- lone Mg adatom on a suspended h-BN sheet, one layer thick, with a tetravacancy of one N and its three neighbours, its 6 edge atoms each saturated with one H, relaxed adsorption geometry: r²SCAN+rVV10 Bader charge of Mg 0.08 e, Hirshfeld moment of Mg 0.00 μB, net spin moment 0 μB, shortest Mg-B distance 3.62 Å